Simulation summary

Be-doped BP (10^19 cm⁻³) grown at 1100 °C with an anion share of 0.2 | VASP (PBEsol) (remark: an upper limit) | log10 of the compensating charge per cm³ 12
as-grown Si:Ga (Ga concentration 10^19.42 cm⁻³, growth at 1200 °C) | Our DFT code (r2SCAN) (remark: an upper limit) | log10 of the compensating charge per cm³ 12
as-grown Ge:Ga (Ga concentration 10^19.88 cm⁻³, growth at 800 °C) | Our DFT code (r2SCAN) (remark: an upper limit) | log10 of the compensating charge per cm³ 12
Nb-doped (10^20.6 cm⁻³) WS2 alloyed with 20% MoS2 and grown at 1000 °C with an anion share of 0.87 | Our DFT code (r2SCAN) (remark: an upper limit) | log10 of the compensating charge per cm³ 12
WS2, doped with 10^20.55 cm⁻³ Nb, grown at 1100 °C with anion share 0.88 | HSE06 defect energies with mass action (remark: an upper limit) | log10 of the compensating charge per cm³ 12
CuGaO2, doped with 10^20.7 cm⁻³ Li, grown at 1100 °C with anion share 0.75 and copper share 1 | VASP (PBEsol with hybrid band edges) | log10 of the compensating charge per cm³ 19.65
Na-doped SnS (10^18.56 cm⁻³) grown at 300 °C with an anion share of 1 | Our DFT code (r2SCAN) (remark: an upper limit) | log10 of the compensating charge per cm³ 12
CuI, doped with 10^15 cm⁻³ Se, grown at 250 °C with anion share 0.85 | HSE (33% exact exchange) defect energies in mass action (remark: an upper limit) | log10 of the compensating charge per cm³ 12
P-doped MoS2 (10^17.85 cm⁻³) grown at 635 °C with an anion share of 0.65 | VASP (PBEsol with hybrid band edges) (remark: an upper limit) | log10 of the compensating charge per cm³ 12
Cd-doped (10^18.43 cm⁻³) GaAs alloyed with 50% GaSb and grown at 500 °C with an anion share of 0.06 | HSE (33% exact exchange) defect energies with PBEsol corrections in mass action (remark: an upper limit) | log10 of the compensating charge per cm³ 12
CuAlO2 with 10^16 magnesium dopant atoms per cubic centimetre, synthesized at 1100 °C with the anion share set to 1 and the copper share to 0.5 | VASP (PBEsol with hybrid band edges) | log10 of the compensating charge per cm³ 18.17 | supersaturation -1.28 eV
GeSi alloy (Si fraction: 40%, dopant: Ga, doping level: 10^18.6/cm³, growth temperature: 900 °C) | HSE (25% exact exchange in Si, 33% in Ge) defect energies with mass action (remark: an upper limit) | log10 of the compensating charge per cm³ 12
solid solution of 38 mol% ZnS in ZnSe, N-doped at a level of 10^15.6 cm⁻³, grown under hydrogen (10^0 bar, 600 °C, anion share 0.35) and thermally annealed at 600 °C | Our DFT code (r2SCAN) (remark: hydrogen from H2 or its compound with the anion, whichever gives it the lower chemical potential; an upper limit) | log10 of the compensating charge per cm³ 12
GaSb grown in a hydrogen ambient (10^−4 bar, 400 °C, anion share 0.5) with Zn at a doping level of 10^19.35 cm⁻³ and given a post-growth anneal at 350 °C | Our DFT code (r2SCAN) (remark: an upper limit) | log10 of the compensating charge per cm³ 12
Zn-doped (10^19.3 cm⁻³) InAs alloyed with 47% GaAs and grown at 500 °C with an anion share of 0.55 | Our DFT code (r2SCAN) (remark: an upper limit) | log10 of the compensating charge per cm³ 12
Si, doped with 10^19.1 cm⁻³ B, grown at 1000 °C with 10^−2.5 bar of hydrogen, annealed at 400 °C | Our DFT code (r2SCAN) (remark: an upper limit) | log10 of the compensating charge per cm³ 12
C-doped WS2 (10^15.6 cm⁻³) grown at 900 °C with an anion share of 1 | VASP (PBEsol) (remark: an upper limit) | log10 of the compensating charge per cm³ 12
1700 °C-grown diamond (C) B-doped to 10^20 cm⁻³ | VASP (PBEsol with hybrid band edges) (remark: an upper limit) | log10 of the compensating charge per cm³ 12
Zn-doped GaP (10^17.24 cm⁻³) grown at 710 °C with an anion share of 0.5 | HSE (33% exact exchange) defect energies in mass action (remark: an upper limit) | log10 of the compensating charge per cm³ 12
ZnTe, doped with 10^17.1 cm⁻³ As, grown at 700 °C with anion share 0.5 | HSE (33% exact exchange) defect energies in mass action (remark: an upper limit) | log10 of the compensating charge per cm³ 12
ZnTe with 10% CdTe, doped with 10^16.6 cm⁻³ As, grown at 500 °C with anion share 0.5 | Our DFT code (r2SCAN) (remark: an upper limit) | log10 of the compensating charge per cm³ 12
Be-doped BAs (10^19 cm⁻³) grown at 900 °C with an anion share of 0.2 | VASP (PBEsol) (remark: an upper limit) | log10 of the compensating charge per cm³ 12
4H polytype of SiC containing 10^17 Al dopant atoms/cm³ after 1400 °C growth in a 10^−1 bar hydrogen ambient with anion share 0.5 followed by annealing at 1200 °C | HSE06 defect energies in mass action (remark: hydrogen from H2 or its compound with the anion, whichever gives it the lower chemical potential; an upper limit) | log10 of the compensating charge per cm³ 12
MoTe2, doped with 10^18.5 cm⁻³ Ta, grown at 475 °C with anion share 0.6 | VASP (PBEsol with hybrid band edges) (remark: an upper limit) | log10 of the compensating charge per cm³ 12